Simulation summary

| compound | method | remark | adatom migration barrier for hopping in the most favourable direction [eV] |
|---|---|---|---|
| Al monomer on Cu(111) | RPBE | the same calculation in r2SCAN+rVV10 missed its lab check on barriers | 0.044 |